Within PBEsol on HSE06 geometries, Y_Ge in hexagonal GeO2 (charge 0, spin 1/2, about C1 symmetry, nucleus: Ge with 4 O at 1.74 Å, 3.69 Å from the atom with the most spin) (remark: a lower, rearranged state exists; the sign means little, as η is near 1) is found to have a CQ(⁷³Ge) of 9.53 MHz.